orthorhombic Al20Si4P15 in Pmma was studied in r2SCAN, from the optical spectrum, where its free-carrier plasma frequency ωp equals 2.42 eV. Within LDA, Li2BaGa2O2N2 in P42/m is found to have an atomic volume of 11.8 Å3/atom. Within r²SCAN, tetragonal Tl2CdSnTe4 in I-42m is found to have an incompressibility of 23 GPa. L10 FeNi(001) surface was studied in r²SCAN, where its specific surface energy equals 2.64 J m⁻². MoTc6Ge in P-6m2 was studied in r²SCAN, where its magnetic moment per atom equals 0.00 μB per atom. Within r2SCAN+U, orthorhombic BaCu6O4 in Pnna is found to have an atomic volume of 15.2 Å3/atom. Within r²SCAN, hexagonal LaCd2 in P6/mmm is found to have an incompressibility of 48 GPa. Within r²SCAN, rhombohedral Sm4Ti3O12(11-23) surface in R-3 is found to have a specific surface energy of 1.31 J m⁻².